First-principles data

Crystal, Functional, Result
a hole in corundum Ga2O3 at strains of +3% and −1.4%, PBEsol with a tuned U, self-trapping energy 0.585 eV; hopping barrier 0.413 eV; optical depth 2.24 eV
h⁺ in MgO at −0.1% and +1% strain, HSE with exact exchange tuned to Koopmans' condition for each design, self-trapping energy 0.344 eV; hopping barrier 0.110 eV; energy left once the hole has gone 0.000 eV